Computed values

1. AlO6TaTi (100) (P42nm), film 9.2 angstroms in thickness: GGA-PBEsol surface energy 1.12 J/m²
2. AlRh2Sc3 (110) (P4/mmm), film 9.1 angstroms in thickness: r²SCAN surface energy 1.58 J/m²
3. Nb4Ti (100) (C2/m), film 6.7 angstroms in thickness: r2SCAN+rVV10 (remark: doubtful: it includes the strain energy of another functional's geometry) surface energy 2.72 J/m²
4. ordered Hg0.5Zn0.5Te (100) (Pna21), film 11.5 angstroms in thickness: r2SCAN+SOC (remark: doubtful: it includes the strain energy of another functional's geometry) surface energy 0.19 J/m²
5. Co2Fe5Mn (010) (Cmm2), film 5.9 angstroms in thickness: MEAM (force field) surface energy 2.18 J/m²
6. La2NiY (110) (Pnma), film 8.6 angstroms in thickness: HSE (remark: doubtful: it includes the strain energy of another functional's geometry) surface energy 0.89 J/m²
7. Ag2CuSe4Sn (100) (I-42m), film 8.5 angstroms in thickness: GGA-PBEsol surface energy 0.55 J/m²
8. SZr2 (11-20) (P-3m1), film 7.0 angstroms in thickness: PET-MAD-S 1.6 (machine-learned potential) surface energy 1.80 J/m²